{"formula": "bare TiN(100)", "case": "reaction MoCl5 → MoCl4* + Cl* at a full inhibitor layer of methanesulfonic acid (bound by MeSO3H → CH3SO3* + ½ H2; 5.6 per nm²), 1.78 nm² cell", "xc": "optB88-vdW//r²SCAN+rVV10", "remark": "not checked against measurements; from a constrained structure, not a true saddle", "transition-state energy (relative to the separated reactants) [eV]": 3.41, "shift of the transition-state energy by the inhibitor (inhibited less uninhibited surface, each at its best site) [eV]": 8.48}
{"formula": "amorphous HfO₂ with 6.7 × 10¹⁴ F atoms/cm²", "case": "reaction [C4H9S]* + MoCl5 → Cl* + [C4H9S]MoCl4 at a full inhibitor layer of butanethiol (bound by BuSH + F* → C4H9S* + HF; 4.2 per nm²), 1.19 nm² periodic slab model", "xc": "HSE06-D3(BJ)//r²SCAN+rVV10", "remark": "not checked against measurements; one patch of a glass that a learned potential made; the slab has a lower form", "reaction energy (from the separated reactants to the adsorbed products) [eV]": -1.39, "reaction energy (from the separated reactants to the separated products) [eV]": -0.60}
{"formula": "bare Ru(0001) slab", "case": "tetrakis(dimethylamido)hafnium adsorbed on a full inhibitor layer of CF3C2H4SH (bound by CF3C2H4SH → C3H4SF3* + ½ H2; 5.7 per nm²), less one molecule per cell,, 1.57 nm² periodic slab model", "xc": "r²SCAN+rVV10", "remark": "not checked against measurements; the reference layer relaxed to a lower form", "molecular adsorption energy (negative if bound) [eV]": -0.57}
{"formula": "bare Cu(111)", "case": "reaction C4H3S* + H2O → thiophene + OH* at a full inhibitor layer of thiophene (bound by thiophene → C4H3S* + ½ H2; 4.7 per nm²), 1.48 nm² cell, gas at 10 Pa", "xc": "transition-state theory on rev-vdW-DF2//r²SCAN+rVV10", "remark": "r2SCAN+rVV10 missed its lab check on layers' densities and losses; a higher saddle may lie on the way; the reference surface relaxed to a lower form; the surface rearranged as it relaxed", "log10 of the reverse rate constant in s⁻¹ (250 °C)": 0.1, "log10 of the reaction probability per collision (250 °C)": -10.4}
{"formula": "bare W(110) slab", "case": "reaction Mo(cht)(CO)3 → Mo(cht)(CO)2* + CO* (Mo(cht)(CO)3 = tricarbonyl(cycloheptatriene)molybdenum) at a full inhibitor layer of pyridine (bound by pyridine → C5H4N* + ½ H2; 4.7 per nm²), 1.48 nm² periodic slab model", "xc": "rev-vdW-DF2//r²SCAN+rVV10", "remark": "not checked against measurements; a higher saddle may lie on the way; the inhibitors move aside, over an unknown barrier", "transition-state energy (relative to the separated reactants) [eV]": 2.41, "activation barrier (from the adsorbed state) [eV]": 2.95, "shift of the transition-state energy by the inhibitor (inhibited less uninhibited surface, each at its best site) [eV]": 7.63}
{"formula": "non-crystalline SiO₂ with 4.1 surface OH groups per square nanometer", "case": "reaction O-H* + Co(iPr-amd)2 → O-Co(iPr-amd)* + HiPr-amd (Co(iPr-amd)2 = bis(N,N'-diisopropylacetamidinato)cobalt) at a full inhibitor layer of (dimethylamino)trimethylsilane (bound by SiMe3(NMe2) + H* → SiC3H9* + C2H7N; 2.8 per nm²), lateral cell area 1.45 nm², under 10 Pa of gas", "xc": "transition-state theory on ωB97M-V//r²SCAN+rVV10", "remark": "not checked against measurements; a higher saddle may lie on the way; from a constrained structure, not a true saddle; one patch of a glass that a learned potential made; the slab has a lower form; the true top may be higher; with estimated vibrations", "Arrhenius activation energy of the reaction from the adsorbed state (250 °C) [eV]": 2.22, "log10 of the rate constant of the reaction from the adsorbed state in s⁻¹ (250 °C)": -12.1, "log10 of the reaction probability per collision (250 °C)": -23.9}